harmonic transition-state theory on optB88-vdW//rev-vdW-DF2 gives RhH(PF3)4(a) → Rh(PF3)4(a) + H(a) on the Rh(111) surface with a preadsorbed hydrogen density of 7.6 atoms/nm² (lateral cell area: 1.57 nm²) (remark: the same calculation in rev-vdW-DF2 missed its lab check on clean surfaces' barriers; may be too fast, as any rise to the separated fragments isn't counted) a log10 of the forward rate constant in s⁻¹ at 200 °C of 11.4, a log10 of the forward rate constant in s⁻¹ at 300 °C of 11.7, a log10 of the forward rate constant in s⁻¹ at 400 °C of 11.9 and a log10 γ (reaction probability per gas-phase collision with the surface, no blocking by the layer, 300 °C) of 0.0.

harmonic transition-state theory on optB88-vdW//rev-vdW-DF2 predicts that Ir(cyclo[CH2CHCHCHCHCH])(EtCp)* → Ir(EtCp)* + cyclo[CH2CHCHCHCHCH]* on Ir(100) (remark: the same calculation in rev-vdW-DF2 missed its lab check on barriers; an adsorbate's ring lies on the surface, and has nearly left its metal) has a log10 of the forward rate constant in s⁻¹ at 200 °C of 4.4, a log10 of the forward rate constant in s⁻¹ at 300 °C of 5.9 and a log10 of the forward rate constant in s⁻¹ at 400 °C of 6.9.

harmonic transition-state theory on optB88-vdW//rev-vdW-DF2 predicts that the reaction H2O* → OH* + H* on Ru(0001) precovered with 1.3 dmbd per nm² (1.59 nm² cell, dmbd: 2,3-dimethylbutadiene) (remark: the same calculation in rev-vdW-DF2 missed its lab check on clean surfaces' barriers) has a log10 of the forward rate constant in s⁻¹ at 200 °C of 6.2, a log10 of the forward rate constant in s⁻¹ at 300 °C of 7.3, a log10 of the forward rate constant in s⁻¹ at 400 °C of 8.1 and a lg(k_rev/s⁻¹) at 300 °C, site-normalised, unit coverages of 4.0.